DFT results

CdGeAs2 (space group Aem2) by DFT-r2SCAN → lattice constant a 8.429 Å, lattice constant b 8.383 Å, lattice constant c 11.56 Å, density 5.448 g/cm³, mean distance to the nearest neighbour 2.469 Å, shortest distance from Cd to its first shell of neighbours 2.597 Å; vs measured: CdGeAs2 (amorphous): density 5.35 g/cm³ (melt-quenched glass)